Formula & System & Functional & Remark & Bond distance R(Si–O) [Å] & Minimum Si–C bond length [Å] & Maximum Si–C bond length [Å] & r(Si_surf–O_ads) [Å] \\
\hline
α-cristobalite SiO2(101) with 2.4 OSiMe3 and 2.4 OH per nm² & surface Si atom (bonded to O and 2 C, and to O of the adsorbate; 1.4 Å below the adsorbate-free surface's top heavy atom) beside reacted EtCOOH (turned into C4H9O2 (with CH3 from the slab, on Si)), coverage 0.61 per nm² & r2SCAN+rVV10 & one of several forms of this termination; other products may be lower & 1.66 & 1.85 & 1.86 & 1.64 \\